At the PET-OMat-S (machine-learned potential) level, Ru2PtNi9 [P4/mmm] shows a heat of formation of 0.07 eV atom⁻¹. At the PBE0@PBE level, YAlO3 [R-3c] shows a computed smallest valence-to-conduction band gap at the same k-point of 7.750 eV.